RhNi4Cu4 intermetallic in I4/mmm, (110) surface, film thickness 10.7 Å by DFT (r2SCAN) -> density of states within about 0.2 eV of the Fermi energy 0.972 states/eV per atom, near-EF spin polarization -60.13 %, largest atomic spin magnetic moment 0.857 μB
Ti3In3Al2 intermetallic in P-62m by DFT (r2SCAN) -> density of states within about 0.2 eV of the Fermi energy 0.809 states/eV per atom